Formula & System & Method & Remark & Initial-state Zn 1s core-level shift (CLS) from the mean Zn binding energy in the defect-free film [eV] \\
\hline
amorphous InGaZnO4 of low density (5.24 g/cm³) & Zn atom (neighbours O at 1.86, 1.92 and 1.93 Å; nearest metal Zn at 3.06 Å), defect-free, quenched sample 1 & r2SCAN & not checked against measurements; a learned potential made the glass & 0.65 \\